HfTiBC [Pc], 2 + 2 superlattice by DFT-PBE => electronic DOS in a window of about ±0.4 eV centered on the Fermi energy 0.309 states/eV per atom
tungsten mononitride (WN) [#194] by DFT-PBEsol => electronic DOS in a window of about ±0.4 eV centered on the Fermi energy 0.343 states/eV per atom
TiNbRu₄Al₂ [#123], (1,1) superlattice by DFT-PBE (remark: doubtful: the average over energy may be far from the value at the Fermi level itself, and can even change the other way) => electronic DOS in a window of about ±0.4 eV centered on the Fermi energy 0.383 states/eV per atom
EuTl2 [P63/mmc] by LAK (remark: doubtful) => electronic DOS in a window of about ±0.4 eV centered on the Fermi energy 0.580 states/eV per atom, spin polarization near EF 73.59 %
PdFePtNi [Pmmm] by DFT-PBE => electronic DOS in a window of about ±0.4 eV centered on the Fermi energy 0.956 states/eV per atom, spin polarization near EF -53.20 %, largest single-site spin moment (m_max) 3.160 μ_B
PtAgCu₂ [#123] by DFT (LDA) => electronic DOS in a window of about ±0.4 eV centered on the Fermi energy 0.310 states/eV per atom
Fe2Rh2N [P4/mmm] by DFT-PBE => electronic DOS in a window of about ±0.4 eV centered on the Fermi energy 1.006 states/eV per atom, spin polarization near EF -19.58 %, largest single-site spin moment (m_max) 2.660 μ_B
Fe4Co [I4/m] by DFT-PBEsol => electronic DOS in a window of about ±0.4 eV centered on the Fermi energy 0.798 states/eV per atom, spin polarization near EF 9.63 %, largest single-site spin moment (m_max) 2.413 μ_B
CoNiTe₄ [#164], (1,1) superlattice by DFT (r2SCAN) => electronic DOS in a window of about ±0.4 eV centered on the Fermi energy 0.417 states/eV per atom
AlAg [#123], (1,1) superlattice by DFT (LDA) => electronic DOS in a window of about ±0.4 eV centered on the Fermi energy 0.373 states/eV per atom, orientationally averaged unscreened plasma frequency 8.557 eV, ωp (basal plane) 8.584 eV, c-axis Drude plasma frequency 8.505 eV, ρ0λ averaged over transport directions 8.114 10⁻¹⁶ Ω m², in-plane ρλ product 7.893 10⁻¹⁶ Ω m²
MnCoNi [#107] by DFT (LDA) (remark: doubtful) => electronic DOS in a window of about ±0.4 eV centered on the Fermi energy 1.456 states/eV per atom
RuIr [#123], (1,1) superlattice by DFT-PBE => electronic DOS in a window of about ±0.4 eV centered on the Fermi energy 0.967 states/eV per atom, orientationally averaged unscreened plasma frequency 9.710 eV, ωp (basal plane) 9.771 eV, c-axis Drude plasma frequency 9.585 eV, ρ0λ averaged over transport directions 3.990 10⁻¹⁶ Ω m², in-plane ρλ product 3.918 10⁻¹⁶ Ω m²